Formula	Symmetry	Case	Theory	Result
Ga<sub>2</sub>AlSb<sub>3</sub>	Imm2	at 3 GPa	PBE	longest distance from Ga to its first shell of neighbours 2.642 Å; change in volume -5.475 %
Y<sub>2</sub>AlBN<sub>4</sub>	Cm	at 10 GPa	PBE0@PBE	calculated smallest direct gap 4.138 eV